Calculated properties

binary-encounter-Bethe (BEB) theory on G0W0 levels//ωB97X-D3(BJ) run on gaseous P(SiH3)2, name: bis(silyl)phosphorus (remark: not checked against measurements) finished: total electron-impact ionization cross section at 10 eV = 0.0758 Å², total electron-impact ionization cross section at 12 eV = 0.828 Å², total electron-impact ionization cross section at 15 eV = 2.94 Å², total electron-impact ionization cross section at 20 eV = 6.49 Å², total electron-impact ionization cross section at 30 eV = 11.0 Å², total electron-impact ionization cross section at 50 eV = 13.4 Å²
binary-encounter-Bethe (BEB) theory on G0W0 levels//ωB97X-D3(BJ) run on gaseous MoF3Cl, name: chlorotrifluoromolybdenum (remark: not checked against measurements) finished: total electron-impact ionization cross section at 10 eV = 0.0123 Å², total electron-impact ionization cross section at 12 eV = 0.182 Å², total electron-impact ionization cross section at 15 eV = 0.826 Å², total electron-impact ionization cross section at 20 eV = 2.92 Å², total electron-impact ionization cross section at 30 eV = 6.38 Å², total electron-impact ionization cross section at 50 eV = 9.64 Å²
binary-encounter-Bethe (BEB) theory on G0W0 levels//ωB97X-D3(BJ) run on gaseous SnH2(CO), name: carbonyldihydridotin (remark: not checked against measurements) finished: total electron-impact ionization cross section at 10 eV = 0.475 Å², total electron-impact ionization cross section at 12 eV = 1.32 Å², total electron-impact ionization cross section at 15 eV = 2.64 Å², total electron-impact ionization cross section at 20 eV = 4.51 Å², total electron-impact ionization cross section at 30 eV = 6.92 Å², total electron-impact ionization cross section at 50 eV = 8.35 Å²
binary-encounter-Bethe (BEB) theory on G0W0 levels//ωB97X-D3(BJ) run on gaseous Ru(EtCp)Et(CO)2, name: dicarbonyl(ethyl)(ethylcyclopentadienyl)ruthenium (remark: not checked against measurements) finished: total electron-impact ionization cross section at 10 eV = 0.895 Å², total electron-impact ionization cross section at 12 eV = 2.42 Å², total electron-impact ionization cross section at 15 eV = 5.84 Å², total electron-impact ionization cross section at 20 eV = 13.5 Å², total electron-impact ionization cross section at 30 eV = 24.8 Å², total electron-impact ionization cross section at 50 eV = 34.1 Å²
binary-encounter-Bethe (BEB) theory on G0W0 levels//ωB97X-D3(BJ) run on gaseous IrCl3, name: iridium trichloride (remark: not checked against measurements) finished: total electron-impact ionization cross section at 10 eV = 0.0234 Å², total electron-impact ionization cross section at 12 eV = 0.590 Å², total electron-impact ionization cross section at 15 eV = 2.59 Å², total electron-impact ionization cross section at 20 eV = 6.59 Å², total electron-impact ionization cross section at 30 eV = 11.7 Å², total electron-impact ionization cross section at 50 eV = 15.6 Å²
binary-encounter-Bethe (BEB) theory on G0W0 levels//ωB97X-D3(BJ) run on gaseous CBr2I, name: dibromoiodomethyl radical (remark: not checked against measurements) finished: total electron-impact ionization cross section at 10 eV = 0.213 Å², total electron-impact ionization cross section at 12 eV = 1.38 Å², total electron-impact ionization cross section at 15 eV = 4.02 Å², total electron-impact ionization cross section at 20 eV = 8.02 Å², total electron-impact ionization cross section at 30 eV = 12.8 Å², total electron-impact ionization cross section at 50 eV = 15.7 Å²
binary-encounter-Bethe (BEB) theory on Hartree-Fock orbitals with an ωB97M-V threshold run on gaseous VI4, name: vanadium tetraiodide (remark: not checked against measurements; its ionization threshold is unsure) finished: total electron-impact ionization cross section at 10 eV = 0.0943 Å², total electron-impact ionization cross section at 12 eV = 1.70 Å²
binary-encounter-Bethe (BEB) theory on G0W0 levels//ωB97X-D3(BJ) run on gaseous BH3(py), name: trihydrido(pyridine)boron (remark: not checked against measurements) finished: total electron-impact ionization cross section at 10 eV = 0.0115 Å², total electron-impact ionization cross section at 12 eV = 0.732 Å², total electron-impact ionization cross section at 15 eV = 2.52 Å², total electron-impact ionization cross section at 20 eV = 6.00 Å², total electron-impact ionization cross section at 30 eV = 11.2 Å², total electron-impact ionization cross section at 50 eV = 15.4 Å²
binary-encounter-Bethe (BEB) theory on G0W0 levels//ωB97X-D3(BJ) run on gaseous GaH2(NH2), name: amidodihydridogallium (remark: not checked against measurements) finished: total electron-impact ionization cross section at 10 eV = 0.00974 Å², total electron-impact ionization cross section at 12 eV = 0.331 Å², total electron-impact ionization cross section at 15 eV = 1.19 Å², total electron-impact ionization cross section at 20 eV = 2.69 Å², total electron-impact ionization cross section at 30 eV = 4.71 Å², total electron-impact ionization cross section at 50 eV = 6.38 Å²
binary-encounter-Bethe (BEB) theory on Hartree-Fock orbitals with an ωB97M-V threshold run on gaseous MnBr(CO)5, name: bromopentacarbonylmanganese (remark: not checked against measurements; its ionization threshold is unsure) finished: total electron-impact ionization cross section at 10 eV = 0.241 Å², total electron-impact ionization cross section at 12 eV = 1.25 Å²
binary-encounter-Bethe (BEB) theory on G0W0 levels//ωB97X-D3(BJ) run on gaseous YCl2(NEtMe), name: dichloro(ethylmethylamido)yttrium (remark: not checked against measurements) finished: total electron-impact ionization cross section at 10 eV = 0.203 Å², total electron-impact ionization cross section at 12 eV = 0.949 Å², total electron-impact ionization cross section at 15 eV = 3.99 Å², total electron-impact ionization cross section at 20 eV = 9.30 Å², total electron-impact ionization cross section at 30 eV = 16.4 Å², total electron-impact ionization cross section at 50 eV = 22.0 Å²
binary-encounter-Bethe (BEB) theory on Hartree-Fock orbitals with an ωB97M-V threshold run on gaseous CoCl(NH2), name: amidochlorocobalt (remark: not checked against measurements) finished: total electron-impact ionization cross section at 10 eV = 0.0390 Å², total electron-impact ionization cross section at 12 eV = 0.363 Å²
binary-encounter-Bethe (BEB) theory on Hartree-Fock orbitals with an ωB97M-V threshold run on gaseous CoCl2(tmeda), name: dichloro(tetramethylethylenediamine)cobalt (remark: not checked against measurements) finished: total electron-impact ionization cross section at 10 eV = 0.106 Å²
binary-encounter-Bethe (BEB) theory on G0W0 levels//ωB97X-D3(BJ) run on gaseous In(O2CH), name: (formato)indium (remark: not checked against measurements) finished: total electron-impact ionization cross section at 10 eV = 0.0979 Å², total electron-impact ionization cross section at 12 eV = 0.530 Å², total electron-impact ionization cross section at 15 eV = 1.47 Å², total electron-impact ionization cross section at 20 eV = 3.25 Å², total electron-impact ionization cross section at 30 eV = 5.94 Å², total electron-impact ionization cross section at 50 eV = 8.63 Å²
binary-encounter-Bethe (BEB) theory on G0W0 levels//ωB97X-D3(BJ) run on gaseous InCl(AsH3), name: (arsine)chloroindium (remark: not checked against measurements) finished: total electron-impact ionization cross section at 10 eV = 0.214 Å², total electron-impact ionization cross section at 12 eV = 1.31 Å², total electron-impact ionization cross section at 15 eV = 3.61 Å², total electron-impact ionization cross section at 20 eV = 7.02 Å², total electron-impact ionization cross section at 30 eV = 11.1 Å², total electron-impact ionization cross section at 50 eV = 13.8 Å²
binary-encounter-Bethe (BEB) theory on G0W0 levels//ωB97X-D3(BJ) run on gaseous Si(vinyl)Cl, name: chloro(vinyl)silicon (remark: not checked against measurements) finished: total electron-impact ionization cross section at 10 eV = 0.184 Å², total electron-impact ionization cross section at 12 eV = 0.749 Å², total electron-impact ionization cross section at 15 eV = 2.47 Å², total electron-impact ionization cross section at 20 eV = 5.37 Å², total electron-impact ionization cross section at 30 eV = 9.24 Å², total electron-impact ionization cross section at 50 eV = 12.0 Å²
binary-encounter-Bethe (BEB) theory on G0W0 levels//ωB97X-D3(BJ) run on gaseous SiF(NMe2)3, name: tris(dimethylamino)fluorosilane (remark: not checked against measurements) finished: total electron-impact ionization cross section at 10 eV = 0.570 Å², total electron-impact ionization cross section at 12 eV = 1.48 Å², total electron-impact ionization cross section at 15 eV = 3.73 Å², total electron-impact ionization cross section at 20 eV = 9.92 Å², total electron-impact ionization cross section at 30 eV = 19.4 Å², total electron-impact ionization cross section at 50 eV = 27.4 Å²
binary-encounter-Bethe (BEB) theory on G0W0 levels//ωB97X-D3(BJ) run on gaseous GeBr2, name: dibromogermylene (remark: not checked against measurements) finished: total electron-impact ionization cross section at 10 eV = 0.0114 Å², total electron-impact ionization cross section at 12 eV = 0.881 Å², total electron-impact ionization cross section at 15 eV = 3.28 Å², total electron-impact ionization cross section at 20 eV = 6.56 Å², total electron-impact ionization cross section at 30 eV = 10.3 Å², total electron-impact ionization cross section at 50 eV = 12.5 Å²
binary-encounter-Bethe (BEB) theory on G0W0 levels//ωB97X-D3(BJ) run on gaseous Pd(OAc), name: (acetato)palladium (remark: not checked against measurements) finished: total electron-impact ionization cross section at 10 eV = 0.106 Å², total electron-impact ionization cross section at 12 eV = 0.893 Å², total electron-impact ionization cross section at 15 eV = 2.56 Å², total electron-impact ionization cross section at 20 eV = 5.68 Å², total electron-impact ionization cross section at 30 eV = 10.0 Å², total electron-impact ionization cross section at 50 eV = 13.8 Å²
binary-encounter-Bethe (BEB) theory on G0W0 levels//ωB97X-D3(BJ) run on gaseous OsS2, name: osmium disulfide (remark: not checked against measurements) finished: total electron-impact ionization cross section at 10 eV = 0.286 Å², total electron-impact ionization cross section at 12 eV = 1.36 Å², total electron-impact ionization cross section at 15 eV = 3.75 Å², total electron-impact ionization cross section at 20 eV = 7.09 Å², total electron-impact ionization cross section at 30 eV = 11.1 Å², total electron-impact ionization cross section at 50 eV = 13.7 Å²
binary-encounter-Bethe (BEB) theory on G0W0 levels//ωB97X-D3(BJ) run on gaseous TeCl3, name: tellurium trichloride (remark: not checked against measurements) finished: total electron-impact ionization cross section at 10 eV = 0.0604 Å², total electron-impact ionization cross section at 12 eV = 0.522 Å², total electron-impact ionization cross section at 15 eV = 2.76 Å², total electron-impact ionization cross section at 20 eV = 6.69 Å², total electron-impact ionization cross section at 30 eV = 11.6 Å², total electron-impact ionization cross section at 50 eV = 15.1 Å²
binary-encounter-Bethe (BEB) theory on Hartree-Fock orbitals with an ωB97M-V threshold run on gaseous PMe2(NEtMe), name: (ethylmethylamino)dimethylphosphine (remark: not checked against measurements) finished: total electron-impact ionization cross section at 10 eV = 0.574 Å², total electron-impact ionization cross section at 12 eV = 1.36 Å², total electron-impact ionization cross section at 15 eV = 2.89 Å², total electron-impact ionization cross section at 20 eV = 7.16 Å², total electron-impact ionization cross section at 30 eV = 13.5 Å², total electron-impact ionization cross section at 50 eV = 18.8 Å²
binary-encounter-Bethe (BEB) theory on G0W0 levels//ωB97X-D3(BJ) run on gaseous V(SiH3)Cl3, name: trichloro(silyl)vanadium (remark: not checked against measurements) finished: total electron-impact ionization cross section at 10 eV = 0.0265 Å², total electron-impact ionization cross section at 12 eV = 0.303 Å², total electron-impact ionization cross section at 15 eV = 2.65 Å², total electron-impact ionization cross section at 20 eV = 7.22 Å², total electron-impact ionization cross section at 30 eV = 13.1 Å², total electron-impact ionization cross section at 50 eV = 17.5 Å²
binary-encounter-Bethe (BEB) theory on Hartree-Fock orbitals with an ωB97M-V threshold run on gaseous MoCl5(py), name: pentachloro(pyridine)molybdenum (remark: not checked against measurements; its ionization threshold is unsure) finished: total electron-impact ionization cross section at 10 eV = 0.0908 Å², total electron-impact ionization cross section at 12 eV = 0.511 Å², total electron-impact ionization cross section at 15 eV = 3.49 Å², total electron-impact ionization cross section at 20 eV = 10.2 Å², total electron-impact ionization cross section at 30 eV = 20.0 Å², total electron-impact ionization cross section at 50 eV = 28.3 Å²